DFT results

orthorhombic Cu2CdSnSe3Te (Aem2) by r2SCAN0 (remark: doubtful: it includes the strain energy of another functional's geometry) → energy relative to the Cm ordering 0.835 meV atom⁻¹
orthorhombic Cu3AsS3Se (Ama2) by HSE (remark: doubtful: it includes the strain energy of another functional's geometry) → energy relative to the Cm ordering 4.025 meV atom⁻¹
triclinic NaZnCdInS4 (P1), 60% unlike-species pairs, P1 ordering by HSE (remark: doubtful: this method may have relaxed the cell to another structure than the given one) → energy relative to the Cm ordering 11.15 meV atom⁻¹
rhombohedral CaMgAg3AuIn2 (R-3m) by DFT-LDA (remark: doubtful: it includes the strain energy of another functional's geometry) → energy relative to the Cm ordering -0.639 meV atom⁻¹
monoclinic Ge4SeS3 (Pm), 33% unlike-species pairs, Pm ordering by HSE (remark: doubtful: it includes the strain energy of another functional's geometry) → energy relative to the Cm ordering 0.364 meV atom⁻¹
triclinic zirconium tantalum platinum germanide (ZrTa3Pt2Ge4) (P1), 50% unlike-species pairs, P1 ordering by r²SCAN (remark: doubtful: the cell's symmetry or starting geometry may have kept it from a lower structure) → energy relative to the Cm ordering 11.64 meV atom⁻¹
Y2Au2ZnHg2 (P-1), P-1 order with 75% unlike pairs by HSE (remark: doubtful: it includes the strain energy of another functional's geometry) → energy relative to the Cm ordering 0.122 meV atom⁻¹
triclinic barium strontium tin sulfide (Ba2Sr2SnS5) (P1), 50% unlike-species pairs, P1 ordering by ωB97X (remark: doubtful: it includes the strain energy of another functional's geometry) → energy relative to the Cm ordering -17.23 meV atom⁻¹